Simulation summary

Mg4Si3GeP2As6 in P1 | DFT (r2SCAN) | formation enthalpy -0.43 eV atom⁻¹
RhGaSb in F-43m, #216 | DFT (r2SCAN) | formation enthalpy -0.45 eV atom⁻¹
ordered MgZr0.75Ti0.25O3 in P-1, #2 | DFT (r2SCAN) | formation enthalpy -3.26 eV atom⁻¹
NaLiReI6 in P312 | DFT (r2SCAN) (remark: not the ground state; doubtful: it includes the strain energy of another functional's geometry) | formation enthalpy -0.82 eV atom⁻¹